First-principles data

## a shorted capacitor of tetragonal (P4mm) PbTiO3 (001) between Ag(001) electrodes, 17 cation planes thick, ending in PbO, fcc Ag strained to fit the film, abrupt single-domain model, at the interface that the polarization points toward
r2SCAN+rVV10 results
remark: not checked against measurements; the electrode is strained by up to 5.0%
N_contacts/A for Pb(film)–Ag(electrode): 6.6 per nm²
minimum d(Pb–Ag) across the interface (film Pb, electrode Ag): 2.84 angstrom
mean separation of film Pb and electrode Ag atoms in contact across the interface: 2.84 angstrom

## a shorted capacitor of tetragonal (P4mm) PbZr0.5Ti0.5O3 (001) between Ag(001) electrodes, 17 cation planes thick, ending in PbO, ordered alloy, fcc Ag strained to fit the film, single domain, at the interface that the polarization points toward
r2SCAN+rVV10 results
remark: not checked against measurements; an interface reacted
N_contacts/A for Pb(film)–Ag(electrode): 25.2 per nm²
minimum d(Pb–Ag) across the interface (film Pb, electrode Ag): 3.13 angstrom
mean separation of film Pb and electrode Ag atoms in contact across the interface: 3.13 angstrom